First-principles data

[vdW-DF2] HfVSe3Te [P3m1], on the lattice of HfTaSe3Te: magnetic moment per atom = 0.19 Bohr magnetons per atom
[PBEsol] Li3Ni7 [C2/m]: magnetic moment per atom = 0.29 Bohr magnetons per atom
[r2SCAN] FeGe2 [P4/mmm], spins alternating (110) planes: magnetic moment per atom = 0.00 Bohr magnetons per atom
[HSE06] K2MnGeF6 [R-3], spins parallel: magnetic moment per atom = 0.50 Bohr magnetons per atom
[r2SCAN] L12 Pt3Fe, -1.6% biaxial strain in the (001) plane (remark: not the ground state): magnetic moment per atom = 1.24 Bohr magnetons per atom; vs experiment: unstrained Pt3Fe (disordered, Fm-3m): saturation moment per atom = 1 μB (disordered by plastic deformation, 24.9 at.% Fe)
[GAM] Rh3Pt2Co2 [R3m], on the lattice of Co2Pt2Cu3: magnetic moment per atom = 0.78 Bohr magnetons per atom
[r2SCAN] ZnFe2RuC [P4/mmm], at 10 GPa: magnetic moment per atom = 0.86 Bohr magnetons per atom
[PBEsol] Fe7TaZr [Cm]: magnetic moment per atom = 1.30 Bohr magnetons per atom
[PBEsol] CoPd2K2S4 [Fmmm], spins alternating (001) planes: magnetic moment per atom = 0.00 Bohr magnetons per atom
[PBEsol] CoNiFe6 [Cmmm], +6.75% shear strain between [010] and [100]: magnetic moment per atom = 2.05 Bohr magnetons per atom
[HSE06] MnNaCs2H6 [P-3m1], +3% biaxial strain in the (0001) plane, other dimensions held: magnetic moment per atom = 0.20 Bohr magnetons per atom
[HISS] RhAg6 [I4/mmm]: magnetic moment per atom = 0.19 Bohr magnetons per atom
[LDA] rutile VO2: magnetic moment per atom = 0.29 Bohr magnetons per atom
[PBEsol] CrSe2, 2D sheet (remark: not the ground state): magnetic moment per atom = 0.71 Bohr magnetons per atom
[LDA] PtVTiS6 [Cm], -2% biaxial strain in the (010) plane: magnetic moment per atom = 0.11 Bohr magnetons per atom
[PBEsol] MnMoVGe [F-43m] (remark: not the ground state): magnetic moment per atom = 0.17 Bohr magnetons per atom